optB88-vdW//rev-vdW-DF2 run on dissociation of adsorbed CH₃CCH into adsorbed CH₃CC and H on Ni(111) (remark: not checked against measurements) finished: reaction energy with each species adsorbed separately = 0.28 eV
RPBE//r²SCAN+rVV10 run on adsorbate-free Si(100) reconstructed p(2×2) with buckled dimers, reaction HfCl3* → HfCl2* + Cl* (further dissociation; following HfCl4 → HfCl3* + Cl*; the grafted Hf is bonded to two Si of the surface), slab model with a 1.18 nm² lateral cell (remark: not checked against measurements) finished: reaction energy = -0.13 eV, ΔE to the best-site product found = -0.33 eV
optB88-vdW//r²SCAN+rVV10 run on amorphous SiO₂ with 4.1 OH/nm², reaction Mo(CO)6 → Mo(CO)5* + CO at a full inhibitor layer of 2,2,6,6-tetramethyl-3,5-heptanedione (enol) (bound by Hthd + OH* → C11H19O2* + H2O; 1.4 per nm²), 1.45 nm² of surface per supercell (remark: not checked against measurements; one patch of a glass that a learned potential made; the reference layer relaxed to a lower form; the separated products may be too high; the slab has a lower form) finished: E(separated products) − E(separated reactants) = 0.77 eV
optB88-vdW//rev-vdW-DF2 run on reaction Ni(dmap)2* → Ni(CH3N(CH3)CH2C(CH3)O)(dmap)* + H* on Ni/Si-terminated NiSi(111), dmap: 1-dimethylamino-2-propoxide (remark: this method puts whole depositions too far uphill) finished: reaction energy with each species adsorbed separately = -1.70 eV
r²SCAN on r²SCAN+rVV10 geometries run on non-crystalline Si₃N₄, reaction Si-N + HF → Si-F + H-N of one molecule with one Si-N bond, for one 1.66 Å Si–N bond selected for low product energy, attacked Si coordinated by 4 N, leaving N by 2 Si, Si–N–Si angle 113° (remark: the same calculation in r2SCAN+rVV10 missed its lab check on reaction energies; a learned potential made the glass; the molecule splits at another bond first; the attacked bond doesn't fully break) finished: ΔrE relative to the infinitely separated molecule and glass, negative if exoergic = -1.86 eV
HSE06-D3(BJ)//r²SCAN+rVV10 run on hydroxylated α-Al2O3(0001), with 15.3 bridging OH per nm², reaction O-H* + O-ZrCl3* → (O)2ZrCl2* + HCl (later ligand exchange; following O-H* + ZrCl4 → O-ZrCl3* + HCl; the grafted Zr is bonded to one O and two OH of the surface), 1.37 nm² cell (remark: not checked against measurements) finished: reaction energy to separated products at the most favourable site found = 1.73 eV
rev-vdW-DF2 run on MoBr₂* + H* -> MoBr* + HBr* on Mo (321) (remark: this method puts whole depositions too far uphill) finished: reaction energy with each species adsorbed separately = 2.45 eV
rev-vdW-DF2 run on dissociation of adsorbed CH₃CH₂C(O)CHCCHCHCH into adsorbed CH₃CHC(O)CHCCHCHCH and H on Ru(0001) (remark: not checked against measurements) finished: reaction energy with each species adsorbed separately = -0.59 eV